According to DFT-PBEsol, the (100) surface of BiInO3 (Pnma) (6.1 Å film) has an ionization energy of 5.74 eV.
According to HSE06@PBE, a 2D sheet of GaInSe₂ (R3m) (layer number N = 1) (remark: doubtful) has an ionization energy of 6.31 eV.